First-principles data

With DFT-r2SCAN, we obtain for LiPrSi2O6 (C2/c) (remark: 4f moments left out) a net magnetic moment μ of 0.0 Bohr magnetons per atom.
Calculations on Cu2NiGe (P-3m1) with DFT-r2SCAN yield a ρ_calc of 9.01 g/cm3, a formation energy with respect to competing phases of 88 meV atom⁻¹, an E_coh of 4.12 eV atom⁻¹ and a N(EF) of 0.44 per eV per atom.
Calculations on LaRh2Si2 (I4/mmm) with DFT-r2SCAN yield a bulk elastic modulus of 131 GPa.
Calculations on LiGdMgN2 (P3m1) with DFT-r2SCAN (remark: the magnetic order is undecided) yield a net magnetic moment μ of 1.4 Bohr magnetons per atom.
Calculations on CuBe2AlSe4 (I-4) with DFT-HSE06 yield an atomic volume of 19 A^3/atom.
Calculations on CuTiRuO6 (Cmmm) with r²SCANh yield a calculated band gap of 0.0 eV.
With DFT-HSE06, we obtain for Ag5IF4 (C2/m) a calculated band gap of 1.2 eV.
With DFT-r2SCAN, we obtain for a (01-12)-oriented surface of Ba3Y4O9 (R32) a surface energy per unit area of 0.9 J/m2.